MS-B86bl predicts that Al2BP3 in P3m1 has a calculated E$_{gap}$ of 1.39 eV.
rev-vdW-DF2 gives AuSeH in P-1, No. 2 (remark: without LO-TO splitting) a highest Γ-point phonon frequency of 4177 cm-1.